First-principles data

With DFT (r2SCAN), we obtain for RuSn2HfBa4O12 in R-3m a volume of 15 Å³/atom. Calculations on C14H16As2S6 in P-1 (at 4 GPa) with r²SCAN+rVV10+SOC yield a volume of 10 Å³/atom. Calculations on Al3Ga4SbAs6 in R3m (+0.75% [11-20]/[0001] shear strain) with DFT (r2SCAN) yield a total energy per atom referenced to zero strain of 0.157 meV/atom and a shearing stress (τ) of 0.285 GPa. Calculations on Co3WSi4 in R3 with DFT (PBEsol) yield a volume of 12 Å³/atom.